{"formula": "Ca2LuTaO6", "sg": "P4/mmm", "xc": "rev-vdW-DF2", "remark": "doubtful", "hole mass (harmonic mean over directions) [m_e]": 0.647}
{"formula": "Al1 As8 Ga6 In1", "sg": "I-42m", "case": "+1% [100] uniaxial strain", "xc": "LDA", "hole mass (harmonic mean over directions) [m_e]": 0.078, "energy relative to the unstrained cell [meV/atom]": 0.514, "uniaxial stress, positive in tension [GPa]": 0.767}
{"formula": "matlockite (PbFCl)", "case": "ε_biax = -1.5% in the (001) plane", "xc": "WC", "remark": "doubtful", "hole mass (harmonic mean over directions) [m_e]": 0.947}
{"formula": "Cu1 K2 Sb1", "sg": "Cmcm", "case": "ε_biax = -1% in the (001) plane", "xc": "TASK", "hole mass (harmonic mean over directions) [m_e]": 1.857}